A 2D sheet of MgBr2 was studied in r2SCAN, where its electron affinity χ equals 2.49 eV.

Within HSE06, ordered GeS0.5Te0.5 [No. 8] (+2.4% uniaxial strain along [100], other dimensions held) is found to have a calculated bandgap of 0.85 eV.

Within PBEsol, Cd2PCl [No. 156] is found to have a lattice parameter a of 4.291 Å, a unit cell dimension c of 6.839 Å, a ρ of 4.436 g/cm3 and an average distance from each atom to its closest neighbor of 2.528 Å.

ordered Mg0.25Zn0.75O [No. 38] was studied in PBE, where its ΔE relative to the I-42m configuration equals 0.874 meV atom⁻¹.

CdSnO2 [No. 123] was studied in PBE, where its volume equals 15.2 A^3/atom.

Within PBEsol, Ga [No. 63] is found to have a DOS near EF (about ±0.2 eV) of 0.354 states/eV per atom.

Within PBE, HoCo2Sb2 [No. 139] is found to have a volume of 19.4 A^3/atom.

Ta2NbPS10 [No. 25] was studied in PBEsol (remark: doubtful: the cell's symmetry or starting geometry may have kept it from a lower structure), where its d_max from Ta to its first coordination shell equals 2.665 Å.

Within WC, NbW3Se6Te2 [No. 6] is found to have a calculated bandgap of 0.00 eV.

Within PET-OMAD-S (machine-learned potential), LiPbI3 [No. 221] is found to have a heat of formation of -0.67 eV atom⁻¹.

Within GFN1-xTB (tight binding), Bi5AsSe3Te3 [No. 156] is found to have a volume of 27.6 A^3/atom.

Within PBE, CoCu [No. 12] (+2.25% shear strain between [001] and [010]) is found to have a magnetic moment of 0.79 μB/atom.